Computed values

SrCu₃InS₄ in Ama2 by PET-OMat-S (machine-learned potential) → polycrystalline shear modulus in the Voigt-Reuss-Hill approximation 22.30 GPa, aggregate Young's modulus Y (VRH) 59.30 GPa, isotropic Poisson ratio (VRH) 0.330, longitudinal wave speed c_L in a polycrystal 4.328 km s⁻¹, S-wave velocity of the polycrystalline material 2.182 km s⁻¹, Debye temperature from elastic constants 266.0 K